First-principles data

1. Na2ZnS2 [No. 72]: PBE ΔE_f -0.99 eV atom⁻¹